Ag₂CdSnSSe₃ [No. 8] / r²SCAN+rVV10 (remark: doubtful) / calculated largest energy gap near the Fermi level 0.223 eV
NaRhSe₂ [No. 166] / DFT (r2SCAN) / m_e* 0.31 m₀
Ag₄Zn₂TiGeSe₈ [No. 5] / DFT (PBEsol) (remark: doubtful) / directional harmonic mean hole mass ⟨1/m_h*⟩⁻¹ 0.947 m₀
ordered Sn₀.₅Ge₀.₂₅Si₀.₂₅ [No. 186], neutral point defect Ge_Si, 32-atom supercell, referenced to the pure elements / DFT (PBEsol) / defect formation enthalpy ΔH_f -0.2 eV
Cr₂Hf₂WC₅ [No. 166], point defect Mo_W, substitution level 1/4 / r²SCAN+rVV10 / density of electronic states g(E) within roughly 0.4 eV on either side of the Fermi level 0.307 states/eV per atom / spin polarization near E_F 37.69 % / net spin magnetic moment per cell 17.08 Bohr magnetons / maximum site-projected spin moment 2.250 Bohr magnetons
(101) LaNi₄Si₂ surface [No. 140], 5.1 Å slab / r²SCAN+rVV10 / specific surface energy 1.7 J m-2
(010) Y₂ScZr₃N₆ surface [No. 12], 4.9 Å slab / r²SCAN+SOC / density of electronic states g(E) within roughly 0.2 eV on either side of the Fermi level 0.426 states/eV per atom
La₂HfZrPt₂ [No. 15], neutral point defect Pt_Hf, supercell of 24 atoms / DFT (r2SCAN) / average outward relaxation of the first-neighbor shell around the defect 0.239 Å / greatest distance moved by any host atom 0.345 Å
Zr2Si [I4/mcm], Mg substituting for Zr, 1 in 16 / r²SCAN+SOC (remark: doubtful: it includes the strain energy of another functional's geometry) / ΔE_sub 1.8 eV
(010) ScNb₂O₆ surface [No. 14], 9.5 Å slab / DFT (r2SCAN) / ionization potential (IP) 4.7 eV
MnIrCl₆ [No. 5], nanosheet, thickness 1 layer / DFT (LDA) (remark: doubtful: the cells may differ in a second way, such as a distortion that only some of them made, so their differences needn't come from the stated change) / cleaving energy 0.2 J m-2
HfFeNi4 [R3m] / DFT (PBEsol) / magnetization M 0.6 Bohr magnetons per atom
La4CoCl5 [C2/m] / DFT (r2SCAN) / enthalpy of formation -1.9 eV per atom
Cs₂HfBr₄ClI [No. 107] / vdW-DF-cx (remark: doubtful) / m_e* 1.44 m₀
In₃Ga₃P₂As₄ [No. 6] / optPBE-vdW / bulk modulus 55 GPa
(110) ordered Mg₀.₅Zn₀.₅S surface [No. 122], 9.8 Å slab / PBEsol+D3(BJ) / ionization potential (IP) 6.2 eV
Ti₂InN [No. 194], point defect Mg_Ti, substitution level 1/16 / BEEF-vdW / density of electronic states g(E) within roughly 0.4 eV on either side of the Fermi level 0.530 states/eV per atom
VIr2Al8 [Immm] / r²SCAN+SOC / density of electronic states g(E) within roughly 0.4 eV on either side of the Fermi level 0.177 states/eV per atom
CaV₂O₅ [No. 59], point defect Ir_V, substitution level 1/8 / mBEEF / net spin magnetic moment per cell 0.001 Bohr magnetons / maximum site-projected spin moment 1.098 Bohr magnetons
YHfCoAs₂ [No. 186], neutral point defect As_Co, supercell of 30 atoms / DFT (r2SCAN) (remark: doubtful: the moment doesn't fit the electron count, so bands are partly filled on this k-mesh) / net spin magnetic moment per cell 1.339 Bohr magnetons / maximum site-projected spin moment 0.648 Bohr magnetons
La3SeO3 [R-3], N substituting for O, 16.7% N / PBEsol0 (remark: doubtful) / calculated largest energy gap near the Fermi level 1.542 eV
stannite Cu₂HgSiTe₄ [No. 121], point defect Ag_Si, substitution level 1/5 / DFT (PBEsol) / ΔE_sub 0.7 eV
Sr₂Pt₄Ga₃Bi [No. 21], neutral point defect Bi_Ga (5-fold site), 30-atom supercell, referenced to the pure elements / DFT (PBEsol) / defect formation enthalpy ΔH_f 1.0 eV
TiWMo4Cr2C8 [Fmm2] / DFT (r2SCAN) (remark: doubtful: it includes the strain energy of another functional's geometry) / enthalpy of formation -0.1 eV per atom
(100) Rb₂NaMnF₆ surface [No. 139], 5.9 Å slab / r²SCAN+rVV10 / magnetization M 0.4 Bohr magnetons per atom
La₃Rh₂In₃ [No. 12] / HSEsol / calculated bandgap 0.0 eV
Ti₃Cu₄Al₂ [No. 164], point defect Ga_Al, substitution level 1/8 / SevenNet-l3i5 (machine-learned potential) / ΔE_sub 0.2 eV
CaMgGa₂ [No. 123], point defect Ag_Mg, substitution level 1/8 / optPBE-vdW / density of electronic states g(E) within roughly 0.4 eV on either side of the Fermi level 0.345 states/eV per atom
WMoS₃Te [No. 160], neutral point defect V_S (site 3 of 3), supercell of 24 atoms / r²SCAN+rVV10 / average outward relaxation of the first-neighbor shell around the defect -0.044 Å / greatest distance moved by any host atom 0.044 Å
Ta₃WMo₈ [No. 1], neutral point defect V_Ta (site 2 of 3), 24-atom supercell, referenced to the pure elements / hybrid DFT (HSE06) (remark: doubtful: it includes the strain energy of another functional's geometry) / defect formation enthalpy ΔH_f 5.0 eV
Cs₂TcF₆ [No. 164], point defect K_Cs, x_K = 16.7% / r²SCAN+SOC / density of electronic states g(E) within roughly 0.4 eV on either side of the Fermi level 0.891 states/eV per atom
Ca₂SCl₂ [No. 166], nanosheet, thickness 1 layer / r²SCAN+D4 (remark: doubtful: it includes the strain energy of another functional's geometry) / enthalpy of formation -2.6 eV per atom